First-principles data

- PtNiCa$_2$P$_2$ (Pmc2$_1$, #26), interstitial C atom: r2SCAN (remark: for that concentration alone) E$_{bind}$ (single C interstitial) -2.77 eV
- PdFe$_3$ (Fm-3m, #225), interstitial C atom: r2SCAN E$_{bind}$ (single C interstitial) -1.51 eV, change in cell volume induced by one extra carbon atom 6.8 Å3, change in total magnetic moment of the cell on adding one C atom -2.11 μ_B